r²SCAN+rVV10 gives the etch step (*O)3Zr(OH) + HCl(g) → (*O)3ZrCl + H2O(g) (HCl replacing OH; Zr in place of the reacting Si atom) on α-cristobalite SiO2(101) slab terminated by 4.9 single Si–OH groups per nm² of surface (cell area 1.63 nm²) (remark: the saddle covers only a later part of the step; the saddle may be that of another motion) a Zr-Cl distance at the transition state (a bond that the reaction forms) of 2.40 Å, a O-H distance at the transition state (a bond that the reaction forms) of 0.97 Å, a Cl-H distance at the transition state (a bond that the reaction breaks) of 4.01 Å and a Zr-O distance at the transition state (a bond that the reaction breaks) of 3.97 Å.
r²SCAN+rVV10 predicts that the reaction ZrCl4 → ZrCl3* + Cl* on bare TiN(100) surface (surface cell area 1.16 nm²) has a Zr-Cl distance at the transition state (a bond that the reaction breaks) of 3.96 Å, a lower bound on the transition state's imaginary frequency of 73 cm-1 and a zero-point correction to the transition-state energy (relative to the separated reactants) of 0.02 eV.